{"formula": "a-SiO2 (4.1 OH/nm²)", "case": "iodoethane adsorbed, slab cell with a surface area of 1.45 nm²", "xc": "r2SCAN+rVV10", "remark": "not checked against measurements; one patch of a glass that a learned potential made; the slab has a lower form", "molecular adsorption energy (negative if bound) [eV]": -0.75}